DFT results

With hybrid DFT (HSE06), we obtain for Pd6AgAuZn4 (I4/mmm) a density of states within about 0.4 eV of the Fermi energy of 0.188 states/eV per atom.

With GAM, we obtain for orthorhombic MoNbSe4 (Amm2, orthorhombic) a density of states within about 0.4 eV of the Fermi energy of 0.419 states/eV per atom.

Calculations on orthorhombic AuFe2Pd6 (Fmmm, orthorhombic) (magnetic moments reversed on every other (110) plane) with r²SCAN-L yield a density of states within about 0.4 eV of the Fermi energy of 0.927 states/eV per atom and a maximum spin magnetic moment on a single atom of 3.276 μ_B.

With DFT (PBEsol), we obtain for monoclinic Fe3PdTe8 (C2/m, monoclinic) a density of states within about 0.4 eV of the Fermi energy of 0.890 states/eV per atom, a degree of spin polarisation around E_F of -39.10 % and a maximum spin magnetic moment on a single atom of 1.092 μ_B.

With DFT (PBEsol), we obtain for tetragonal GdGeSiZn2 (P4/nmm, tetragonal) a density of states within about 0.4 eV of the Fermi energy of 0.569 states/eV per atom, a degree of spin polarisation around E_F of -42.04 %, a maximum spin magnetic moment on a single atom of 6.741 μ_B and a relative energy E_rel (reference: P4/mmm ordering) of 5.633 meV per atom.

Calculations on monoclinic HfSi8Ta2Ti (P2, monoclinic) (+6.75% [001]/[010] shear strain) with optB86b-vdW yield a density of states within about 0.4 eV of the Fermi energy of 0.283 states/eV per atom, an E_strain of 20.29 meV per atom and a shearing stress (τ) of 6.490 GPa.

Calculations on NiPd7B4 (Cm) (-2.4% uniaxial strain along [001], other dimensions held) with DFT (r2SCAN) yield a density of states within about 0.4 eV of the Fermi energy of 0.267 states/eV per atom, an E_strain of 7.361 meV per atom and an applied uniaxial stress (σ > 0 for tension) of -8.168 GPa.

Calculations on orthorhombic CoGe2 (Cmce, orthorhombic) (-1% strain applied along the [100] axis) with DFT (PBEsol) yield a density of states within about 0.4 eV of the Fermi energy of 0.439 states/eV per atom, an E_strain of 0.911 meV per atom and an applied uniaxial stress (σ > 0 for tension) of -1.974 GPa.

Calculations on NbCrW (P-4m2) with DFT (r2SCAN) yield a density of states within about 0.4 eV of the Fermi energy of 0.925 states/eV per atom.

Calculations on monoclinic P2Se8Te (C2/m, monoclinic) (in the unit cell of P2TeS8) with rVV10 (remark: doubtful: it relaxed to a cell whose proportions differ from the given one's by over 8%) yield a density of states within about 0.4 eV of the Fermi energy of 0.205 states/eV per atom.

With DFT (r2SCAN), we obtain for orthorhombic Al5PbRu6 (Cmmm, orthorhombic) a density of states within about 0.4 eV of the Fermi energy of 0.700 states/eV per atom.

Calculations on orthorhombic Ag2AuBa3Mg6Pt3 (Fmm2, orthorhombic) (biaxially strained by +3% in the (010) plane) with DFT (PBEsol) (remark: doubtful: the average over energy may be far from the value at the Fermi level itself, and can even change the other way) yield a density of states within about 0.4 eV of the Fermi energy of 0.435 states/eV per atom.

With SOGGA, we obtain for monoclinic Al2Fe9Ga (C2/m, monoclinic) (C2/m configuration) a density of states within about 0.4 eV of the Fermi energy of 1.008 states/eV per atom, a degree of spin polarisation around E_F of -24.07 % and a maximum spin magnetic moment on a single atom of 2.342 μ_B.

Calculations on monoclinic As5GaIn5N (Cm, monoclinic) (at p = 4 GPa) with DFT (LDA) yield a density of states within about 0.4 eV of the Fermi energy of 0.112 states/eV per atom.

Calculations on orthorhombic CoGeNb (Pnma, orthorhombic) (+0.75% strain applied along the [001] axis) with DFT (PBEsol) yield a density of states within about 0.4 eV of the Fermi energy of 0.616 states/eV per atom, an E_strain of 0.575 meV per atom and an applied uniaxial stress (σ > 0 for tension) of 1.870 GPa.

With TM, we obtain for trigonal Mo3NbSe6Te2 (P3m1, trigonal) a density of states within about 0.4 eV of the Fermi energy of 0.285 states/eV per atom.

With DFT (PBEsol), we obtain for tetragonal AlIrTaTc (P4/nmm, tetragonal) (remark: doubtful) a density of states within about 0.4 eV of the Fermi energy of 0.264 states/eV per atom.

Calculations on r-Al2Ti (biaxially strained by +2% in the (001) plane) with DFT (PBEsol) yield a density of states within about 0.4 eV of the Fermi energy of 0.468 states/eV per atom, an E_strain of 8.758 meV per atom and a ⟨σ_∥⟩ (tension positive) of 4.404 GPa.

Calculations on Ge10SiC (Cm) (at 1 GPa) with DFT (r2SCAN) yield a density of states within about 0.4 eV of the Fermi energy of 0.079 states/eV per atom.

With DFT (r2SCAN), we obtain for Fe2NiB (I-4) (+1.5% uniaxial strain along [100]) a density of states within about 0.4 eV of the Fermi energy of 0.642 states/eV per atom, a degree of spin polarisation around E_F of -50.53 %, a maximum spin magnetic moment on a single atom of 2.775 μ_B, an E_strain of 1.286 meV per atom and an applied uniaxial stress (σ > 0 for tension) of 2.809 GPa.

With DFT (r2SCAN), we obtain for tetragonal Al8Ni3Rh3Ru2 (P4/mmm, tetragonal) (biaxially strained by -0.5% in the (001) plane) a density of states within about 0.4 eV of the Fermi energy of 0.326 states/eV per atom, an E_strain of 0.661 meV per atom and a ⟨σ_∥⟩ (tension positive) of -1.753 GPa.

With MS1, we obtain for orthorhombic IrO4Ru (Pmn2_1, orthorhombic) (biaxially strained by -1.2% in the (001) plane) (remark: doubtful: the average over energy may be far from the value at the Fermi level itself, and can even change the other way) a density of states within about 0.4 eV of the Fermi energy of 0.442 states/eV per atom.

With r²SCAN+rVV10, we obtain for Sr2Co2In (Immm) (spins alternating (001) planes) a density of states within about 0.4 eV of the Fermi energy of 0.650 states/eV per atom, a maximum spin magnetic moment on a single atom of 1.904 μ_B and an E − E(FM start) of 9.59 meV per Co atom.

Calculations on trigonal Mn4NbW (P-3m1, trigonal) with DFT (r2SCAN) yield a density of states within about 0.4 eV of the Fermi energy of 1.311 states/eV per atom, an isotropic shear modulus μ (Hill approximation) of 87.79 GPa, a VRH Young's modulus of 239.4 GPa, a C11 of 415.9 GPa, a C12 of 248.5 GPa and a C13 of 212.5 GPa.